First-principles data

- the reaction MoH2Cp2* → MoHCp2* + H* on Mo(110) precovered with 4.6 H per nm², 1.75 nm² cell: rev-vdW-DF2 ZPE difference between transition state and initial state -0.06 eV
- three-coordinated Ge defect (2 × Ge, 1 × O neighbors) near the interface of Ge(001) with GeO₂, 0.9 Å into the Ge from interface 1, total charge 0, reaction: Ge-H + NH3 → Ge-NH2 + H2: r2SCAN (remark: one path at one site in one model; the bonds that change differ from those named; an end point may not be fully relaxed; may include a change elsewhere in the stack; more than one step, with one saddle converged; the path dips below its start; only H's modes are counted; not checked against measurements) ZPE correction to Ea,fwd with ordinary hydrogen (protium) -0.223 eV, zero-point vibrational energy (ZPVE) correction to the forward barrier height, deuterium case -0.158 eV, ΔZPE of the reverse barrier with hydrogen -0.034 eV, ΔZPE‡_rev (D) -0.024 eV, zero-point vibrational energy (ZPVE) correction to the energy of reaction, with H -0.189 eV, zero-point energy contribution to ΔE of reaction, with deuterium -0.133 eV
- an O vacancy near the interface of amorphous HfO2 on amorphous In3GaZn2O8, 2.0 Å into the amorphous In3GaZn2O8 from interface 2, total charge 0, reaction: the O vacancy + H2 → 2 H on its cations: r2SCAN (remark: one path at one site in one model; only one step of a longer route, starting from an intermediate; only H's modes are counted; not checked against measurements) ZPE correction to Ea,fwd with ordinary hydrogen (protium) -0.084 eV, zero-point vibrational energy (ZPVE) correction to the forward barrier height, deuterium case -0.059 eV, ΔZPE of the reverse barrier with hydrogen -0.084 eV, ΔZPE‡_rev (D) -0.059 eV
- N-Si2Ga dangling bond near the polar Al₀.₂₅Ga₀.₇₅N/Si₃N₄ interfaces, 1.4 Å into the amorphous Si3N4 from interface 1, the metal face, (0001), of Al0.25Ga0.75N against Si3N4, total charge 0, reaction: N-H + H′2 → N-H′ + HH′: r2SCAN (remark: one path at one site in one model; more than one step, with one saddle converged; only H's modes are counted; not checked against measurements) ZPE correction to Ea,fwd with ordinary hydrogen (protium) -0.114 eV, zero-point vibrational energy (ZPVE) correction to the forward barrier height, deuterium case -0.080 eV, ΔZPE of the reverse barrier with hydrogen -0.113 eV, ΔZPE‡_rev (D) -0.080 eV, zero-point vibrational energy (ZPVE) correction to the energy of reaction, with H 0.000 eV, zero-point energy contribution to ΔE of reaction, with deuterium 0.000 eV
- an O vacancy near the interface of Al2O3 on In-terminated InP(001), 0.1 Å into the amorphous Al2O3 from interface 1, the upper cation-terminated (001) face of InP against Al2O3, total charge +2, reaction: H in the O vacancy + H on a nearby anion → the vacancy + H2: r2SCAN (remark: one path at one site in one model; the reactants have a lower arrangement; only H's modes are counted; not checked against measurements) ZPE correction to Ea,fwd with ordinary hydrogen (protium) -0.130 eV, zero-point vibrational energy (ZPVE) correction to the forward barrier height, deuterium case -0.092 eV, ΔZPE of the reverse barrier with hydrogen -0.017 eV, ΔZPE‡_rev (D) -0.012 eV, zero-point vibrational energy (ZPVE) correction to the energy of reaction, with H -0.113 eV, zero-point energy contribution to ΔE of reaction, with deuterium -0.080 eV
- threefold-coordinated Ge atom with one dangling bond and three Ge neighbours, near the interface between SiO₂ and Ge(001), 1.1 Å into the Ge from interface 2, total charge +1, reaction: Ge-H + H on an anion → bare Ge + H2: r2SCAN (remark: one path at one site in one model; the reactants have a lower arrangement; r2SCAN's zero-point terms may not suit the hybrids; only H's modes are counted; not checked against measurements) ZPE correction to Ea,fwd with ordinary hydrogen (protium) -0.125 eV, zero-point vibrational energy (ZPVE) correction to the forward barrier height, deuterium case -0.089 eV, ΔZPE of the reverse barrier with hydrogen 0.059 eV, ΔZPE‡_rev (D) 0.042 eV, zero-point vibrational energy (ZPVE) correction to the energy of reaction, with H -0.185 eV, zero-point energy contribution to ΔE of reaction, with deuterium -0.131 eV
- C₃≡Si• defect near the nitrided SiO₂/4H-SiC interface on the (0001) and (000-1) faces, 0.7 Å into the 4H-SiC from interface 1, the Si face, (0001), of 4H-SiC against nitrided SiO2, total charge 0, reaction: Si-F + H2O → Si-OH + HF: r2SCAN (remark: one path at one site in one model; an end point may not be fully relaxed; the path dips below its start; only H's modes are counted, with one too many at the saddle; not checked against measurements) ZPE correction to Ea,fwd with ordinary hydrogen (protium) -0.079 eV, zero-point vibrational energy (ZPVE) correction to the forward barrier height, deuterium case -0.056 eV, ΔZPE of the reverse barrier with hydrogen -0.047 eV, ΔZPE‡_rev (D) -0.033 eV, zero-point vibrational energy (ZPVE) correction to the energy of reaction, with H -0.032 eV, zero-point energy contribution to ΔE of reaction, with deuterium -0.023 eV
- an O vacancy near the interface of amorphous ZrO2 on amorphous Al2O3, 1.8 Å into the amorphous ZrO2 from interface 1, total charge 0, reaction: the O vacancy + H2 → 2 H on its cations: r2SCAN (remark: one path at one site in one model; only H's modes are counted; not checked against measurements) ZPE correction to Ea,fwd with ordinary hydrogen (protium) -0.083 eV, zero-point vibrational energy (ZPVE) correction to the forward barrier height, deuterium case -0.059 eV, ΔZPE of the reverse barrier with hydrogen -0.046 eV, ΔZPE‡_rev (D) -0.032 eV, zero-point vibrational energy (ZPVE) correction to the energy of reaction, with H -0.038 eV, zero-point energy contribution to ΔE of reaction, with deuterium -0.027 eV
- three-coordinated Si defect (2 × Si, 1 × O neighbors) near the interface of Si(001) with HfO₂, 0.4 Å into the Si from interface 1, the upper (001) face of Si against HfO2, total charge 0, reaction: Si-F + H2O → Si-OH + HF: r2SCAN (remark: one path at one site in one model; an end point may not be fully relaxed; more than one step, with one saddle converged; only H's modes are counted; not checked against measurements) ZPE correction to Ea,fwd with ordinary hydrogen (protium) -0.075 eV, zero-point vibrational energy (ZPVE) correction to the forward barrier height, deuterium case -0.053 eV, ΔZPE of the reverse barrier with hydrogen -0.028 eV, ΔZPE‡_rev (D) -0.020 eV, zero-point vibrational energy (ZPVE) correction to the energy of reaction, with H -0.047 eV, zero-point energy contribution to ΔE of reaction, with deuterium -0.033 eV